crystal, symmetry, functional, remark, result
CoPdAg2In, No. 156, r2SCAN, -, atomic volume 18.2 Å³ per atom
InGaTe2S, No. 8, r2SCAN+rVV10, -, electron band mass 0.17 m₀
LiAgB2S4, I-4, PET-OMat-S+D3(BJ) (machine-learned potential), -, atomic volume 15.1 Å³ per atom
MgPbHg2S4, I-42m, HISS, -, computed E_gap 1.78 eV
MoN2F4, P-1, LDA+SOC, -, largest on-site spin moment 1.674 Bohr magnetons; highest atom-resolved orbital moment mL in absolute value 0.181 Bohr magnetons
Ga4NP2As, No. 115, PBEsol, without LO-TO splitting, highest phonon wavenumber at q = 0 (without LO–TO splitting) 451 1/cm
Pd2AuCu3, No. 123, LDA, -, density of states N(E) averaged over approximately EF ± 0.2 eV 0.261 states/eV per atom
InGa3NAs3, No. 6, SevenNet-0 (machine-learned potential), -, lowest zone-center optical phonon frequency (negative if imaginary) 35.92 1/cm
LuScCCl2, No. 10, r2SCAN+D3(BJ), -, heat of formation -1.89 eV per atom
TaRuFeZn, No. 216, PBEsol, -, elastic stiffness c12 193.1 GPa; elastic stiffness c44 122.0 GPa; largest on-site spin moment 0.683 Bohr magnetons; Poisson's ratio (Hill) 0.325; isotropic aggregate VP 5.370 km s⁻¹; transverse sound velocity vt of the polycrystalline aggregate 2.735 km s⁻¹
SiSn, No. 8, LDA, -, atomic volume 25.6 Å³ per atom
BaSr2Zn, I4/mmm, HSE06, -, heat of formation -0.08 eV per atom